DFT results

We ran HSE06-D3//r²SCAN+rVV10 on Si(nPr)Cl3 adsorbed on bare Cu2O(111) (coverage 0.81 per nm², intact) (remark: not checked against measurements; at best metastable, as a reacted form is lower in r2SCAN+rVV10) and found that its adsorption energy (negative if bound) is -1.39 eV.
We ran LAK on r²SCAN geometries on the 3C polytype of SiC (F-43m) with aluminum substituting for 6.25% of the carbon at a dopant density of 3.0×10²¹ cm⁻³ (periodic array of neutral dopants, at the undoped r2SCAN lattice, no spin-orbit coupling) (remark: not checked against measurements; its carriers are neither clearly free nor bound; the valence band edge is ill-defined) and found that its shift on doping of the lowest level into which the valence band edge splits (majority spin) is -0.567 eV, its spectral weight of the lowest level into which the valence band edge splits (majority spin) is 61 %, its shift on doping of the second-lowest level into which the valence band edge splits (majority spin) is 1.427 eV and its spectral weight of the second-lowest level into which the valence band edge splits (majority spin) is 32 %.
We ran r²SCAN with semicore states on an amorphous oxide with a metal composition of In:Ga:Zn = 1:1:2 (defect-free) (remark: such values missed their lab check, which had only other elements; a learned potential made the glass) and found that its mean size of the quadrupole coupling C_Q of ¹¹⁵In (mean over 6 quenched samples) is 228 MHz, its mean size of the quadrupole coupling C_Q of ¹¹⁵In (lowest of 6 quenched samples) is 218 MHz, its mean size of the quadrupole coupling C_Q of ¹¹⁵In (highest of 6 quenched samples) is 244 MHz and its scatter (1σ) of the mean size of the quadrupole coupling C_Q of ¹¹⁵In (over 6 quenched samples) is 12 MHz.
We ran ωB97X-D3(BJ) on the gas-phase formation of Nb(SiH3)(CH3)3Cl and SiH3Cl from Nb(CH3)3Cl2 and Si2H6 by silylation and found that its reaction entropy at 298 K and 1 bar is -2.1 J/(mol K) and its zero-point contribution to the reaction enthalpy is 2.8 kJ/mol.
We ran ωB97M-V//PBE0-D3(BJ) on the gas-phase reaction ZnCl(SH) → ZnCl + SH (remark: not checked against measurements) and found that its bond dissociation enthalpy at 298 K is 349.7 kJ/mol, its Gibbs energy of reaction at 298 K and 1 bar is 309 kJ/mol, its Gibbs energy of reaction at 500 K and 1 bar is 281 kJ/mol and its Gibbs energy of reaction at 700 K and 1 bar is 252 kJ/mol.
When a neutral Xe atom interacting with a neutral Tl atom in vacuum (lowest electronic state found, head-on collision, by centre-of-mass energy) is calculated with scalar-relativistic LDA (remark: not checked against measurements; lacks spin-orbit coupling, which matters here), the distance of closest approach (at 1 eV) is 2.551 Å, the distance of closest approach (at 3 eV) is 2.289 Å, the distance of closest approach (at 10 eV) is 1.956 Å, the distance of closest approach (at 30 eV) is 1.643 Å and the distance of closest approach (at 100 eV) is 1.317 Å.
When the gas-phase reaction Pb(OtBu)4 → Pb(OtBu)3 + OtBu is calculated with ωB97M-V//PBE0-D3(BJ) (remark: not checked against measurements), the bond dissociation enthalpy at 298 K is 211.7 kJ/mol, the Gibbs energy of reaction at 298 K and 1 bar is 149 kJ/mol, the Gibbs energy of reaction at 500 K and 1 bar is 104 kJ/mol and the Gibbs energy of reaction at 700 K and 1 bar is 58 kJ/mol.
We ran ωB97M(2) with measured sublimation enthalpies and rev-vdW-DF2's formation energy of the solid on RhCl(PF3)2(g) + 2 Al(CH3)3(g) → RhAl(s) + Al(CH3)2Cl(g) + 2 PF3(g) + 4 CH3(g) (remark: the same calculation in ωB97M-V missed its lab check) and found that its reaction enthalpy at 298 K is 3.48 eV.
When the dissociation of adsorbed N2H4 into adsorbed NH2NH and H on F-precovered Ir(111) (13.6 F atoms per nm²) (1.03 nm² cell) is calculated with RPBE//rev-vdW-DF2, the activation barrier from the adsorbed reactant is 2.38 eV, the reverse activation barrier from the separately adsorbed products is 1.27 eV and the energy of the transition state less that on the clean surface, both relative to the gas is -0.71 eV.
When a surface Mo atom (bonded to H and 10 Mo, and to O of the adsorbate; 0.1 Å above the adsorbate-free surface's top heavy atom) beside reacted H2O (split into OH (on Mo) and H (on Mo)) on clean Mo(110) surface (coverage 0.89 per nm²) is calculated with PBEsol ΔSCF on r²SCAN+rVV10 geometries (remark: other products may be lower), the core-level Mo 3d5/2 binding energy (from the Fermi level, calibrated to one measured line) is 227.89 eV and the core-level Mo 3d5/2 binding-energy shift (relative to the substrate's own line) is -0.01 eV.
When dissociation of adsorbed SiHCl3 into SiCl3* and H* on Si-terminated C54 TiSi2(111) is calculated with rev-vdW-DF2 (remark: this method missed its lab check; an earlier saddle may be higher; only an estimate, as no saddle converged; the top lies below the separated reactants or products), the energy of the transition state relative to the gas-phase reactant is -0.41 eV.
When Rh incorporated on the Hf sublattice (Rh(Hf)) in monoclinic HfO2 (net spin 0 μB at charge -1 and 1 μB at charge -2) is calculated with DFT-r2SCAN (remark: the carrier changes its orbital on the way; the host also self-traps holes; such barriers missed their lab check, and real ones can be far lower), the classical capture barrier from the configuration-coordinate curves (hole capture at charge -2) is 1.21 eV and the Marcus capture barrier (hole capture at charge -2) is 1.05 eV.